DFT results

We ran HSE06 hybrid DFT on cubic Mn2CoAl (F-43m) (shear strain of +3% between the [110] and [001] directions) (remark: doubtful: the run may have ended in a false, metastable or unconverged electronic or spin state) and found that its largest on-site spin moment is 3.813 Bohr magnetons. We ran DFT (PBEsol) on hexagonal YZrB4 (P6/mmm) (remark: doubtful: two programs disagree under PBEsol) and found that its c-axis electron-phonon resistivity at 300 K is 10.72 μΩ·cm. When monoclinic KRbLaAsSe4 (P2/m) is calculated with r2SCAN meta-GGA, the average nearest-neighbor distance at the 6-coordinate As site is 2.817 Å. We ran HSE06 hybrid DFT on tetragonal MgIn3 (I4/mmm) (using the TiIn3 cell parameters) and found that its DOS within ~0.2 eV of EF is 0.326 states/eV per atom and its ⟨vF⟩ is 14.40 10⁵ m/s. When rhombohedral PdSnTe2 (R-3m) is calculated with BLYP, the atomic volume is 28.5 Å³/atom. When tetragonal HfSiO4 (P-421m) is calculated with r2SCAN meta-GGA, the theoretical density is 7.446 g cm⁻³, the average nearest-neighbor distance is 1.831 Å, the length of lattice vector a is 4.495 Å, the c lattice constant is 5.972 Å and the average nearest-neighbor distance at the 6-coordinate Si site is 1.824 Å. When HfSiO4 (hafnon, zircon type, I41/amd) is measured, the density is 7 g/cm³. We ran HSE06 hybrid DFT on rhombohedral Pb4SnS4Se (R-3m) (+1% (0001) biaxial strain) and found that its calculated minimum direct energy gap is 0.615 eV, its strain energy per atom is 1.387 meV atom⁻¹ and its average in-plane stress (tensile positive) is 0.827 GPa. When orthorhombic CaMg2La (Immm) is calculated with AM05, the DOS within ~0.4 eV of EF is 0.910 states/eV per atom. We ran r2SCAN+D3(BJ) on TaSnSSe3 (P3m1) (+1.5% shear strain between [11-20] and [1-100]) and found that its DOS within ~0.2 eV of EF is 0.362 states/eV per atom, its strain energy per atom is 0.831 meV atom⁻¹ and its shearing stress (τ) is 0.751 GPa. When orthorhombic Y2Ga3N5 (Imm2) is calculated with DFT (PBEsol), the theoretical density is 6.016 g cm⁻³, the average nearest-neighbor distance is 2.021 Å, the length of lattice vector a is 3.426 Å, the unit-cell edge length b is 19.82 Å, the c lattice constant is 3.715 Å and the average nearest-neighbor distance at the 4-coordinate Y site is 2.323 Å. We ran r2SCAN meta-GGA on Sr4BiAs (Cmcm) (remark: without LO-TO splitting) and found that its top zone-centre optical mode is 161 cm-1. We ran DFT-LDA on rhombohedral LiScSe2 (R-3m) and found that its CBM effective mass is 0.54 mₑ. We ran HSE06 hybrid DFT on tetragonal La2InCd (P4/mmm) and found that its DOS within ~0.2 eV of EF is 0.768 states/eV per atom and its ⟨vF⟩ is 2.849 10⁵ m/s. We ran PET-MAD-S 1.6 (machine-learned potential) on tetragonal Rh2PdSb (I4/mmm) and found that its elastic modulus C44 is 85.08 GPa, its Poisson's ratio νH in the Hill approximation is 0.365, its longitudinal acoustic velocity (polycrystalline average) is 4.624 km s⁻¹, its isotropic aggregate VS is 2.131 km s⁻¹ and its Debye characteristic temperature from elastic data is 287.0 K. When tetragonal LaPdGeC (P4/nmm) is calculated with AM05 (remark: doubtful: it includes the strain energy of another functional's geometry), the formation energy from the elements is -0.35 eV/atom. When hexagonal LiBa2AgP2 (P-6m2) is calculated with r2SCAN meta-GGA, the length of lattice vector a is 4.500 Å, the c lattice constant is 8.843 Å, the theoretical density is 4.835 g cm⁻³ and the average nearest-neighbor distance is 2.866 Å.